DFT results

Crystal & Symmetry & System & Functional & Result \\
\hline
LuCuTe$_2$ & Pnma & temperature: 600, bands: hse06, doping: 20 & Boltzmann transport at a constant relaxation time (r2SCAN's bands fitted to HSE06's, with spin-orbit coupling) & thermopower at 600 K for electron doping of 10²⁰ cm⁻³ within the constant scattering time approximation -225 μV/K; inertial (conductivity) effective mass at 600 K with 10²⁰ electrons/cm³ 0.46 m₀; Fermi surface complexity factor at 600 K for an electron concentration of 10²⁰ cm⁻³ 4.6; power factor S²σ at optimal electron doping at 600 K for a relaxation time of 10 fs 43.1 μW/(cm K²); doping-optimised n-type power factor along the most favourable axis at 600 K for a 10 fs scattering time 70.9 μW/(cm K²); best-to-worst-axis S²σ ratio at 600 K, at the electron concentration that maximises the best-axis S²σ 22.2 \\
Na$_2$PtH$_4$ & I4/mmm & temperature: 600, bands: hse06, doping: 20 & Boltzmann transport at a constant relaxation time (r2SCAN's bands fitted to HSE06's, with spin-orbit coupling) & thermopower at 600 K for electron doping of 10²⁰ cm⁻³ within the constant scattering time approximation -132 μV/K; inertial (conductivity) effective mass at 600 K with 10²⁰ electrons/cm³ 0.54 m₀; Fermi surface complexity factor at 600 K for an electron concentration of 10²⁰ cm⁻³ 1.0; power factor S²σ at optimal electron doping at 600 K for a relaxation time of 10 fs 9.1 μW/(cm K²); doping-optimised n-type power factor along the most favourable axis at 600 K for a 10 fs scattering time 12.5 μW/(cm K²); best-to-worst-axis S²σ ratio at 600 K, at the electron concentration that maximises the best-axis S²σ 1.7 \\
SrNdON & P4/mmm & temperature: 600, doping: 20 & a constant relaxation time in r2SCAN with spin-orbit coupling & thermopower at 600 K for electron doping of 10²⁰ cm⁻³ within the constant scattering time approximation -145 μV/K; CRTA Seebeck coefficient α at a p-type carrier density of 10²⁰ cm⁻³ and 600 K 194 μV/K \\
SrMgSbH & P3m1 & temperature: 600, doping: 20 & a constant relaxation time in r2SCAN with spin-orbit coupling & thermopower at 600 K for electron doping of 10²⁰ cm⁻³ within the constant scattering time approximation -225 μV/K; CRTA Seebeck coefficient α at a p-type carrier density of 10²⁰ cm⁻³ and 600 K 173 μV/K \\
Janus SnSeS & P3m1 & temperature: 600, doping: 20 & a constant relaxation time in r2SCAN with spin-orbit coupling & thermopower at 600 K for electron doping of 10²⁰ cm⁻³ within the constant scattering time approximation -245 μV/K; CRTA Seebeck coefficient α at a p-type carrier density of 10²⁰ cm⁻³ and 600 K 325 μV/K \\
As$_2$Te$_2$S & R$\bar{3}$m & temperature: 600, doping: 20 & a constant relaxation time in r2SCAN & thermopower at 600 K for electron doping of 10²⁰ cm⁻³ within the constant scattering time approximation -240 μV/K; CRTA Seebeck coefficient α at a p-type carrier density of 10²⁰ cm⁻³ and 600 K 248 μV/K \\
Y$_2$SiCl$_2$ & P6$_3$mc & temperature: 600, bands: hse06, doping: 20 & Boltzmann transport at a constant relaxation time (r2SCAN's bands fitted to HSE06's, with spin-orbit coupling) & thermopower at 600 K for electron doping of 10²⁰ cm⁻³ within the constant scattering time approximation -239 μV/K; inertial (conductivity) effective mass at 600 K with 10²⁰ electrons/cm³ 0.37 m₀; Fermi surface complexity factor at 600 K for an electron concentration of 10²⁰ cm⁻³ 7.9; power factor S²σ at optimal electron doping at 600 K for a relaxation time of 10 fs 51.3 μW/(cm K²); doping-optimised n-type power factor along the most favourable axis at 600 K for a 10 fs scattering time 76.8 μW/(cm K²); best-to-worst-axis S²σ ratio at 600 K, at the electron concentration that maximises the best-axis S²σ 160.9 \\
NaCl-type neodymium nitride & - & temperature: 600, doping: 20 & a constant relaxation time in r2SCAN with spin-orbit coupling & thermopower at 600 K for electron doping of 10²⁰ cm⁻³ within the constant scattering time approximation -112 μV/K; CRTA Seebeck coefficient α at a p-type carrier density of 10²⁰ cm⁻³ and 600 K 233 μV/K \\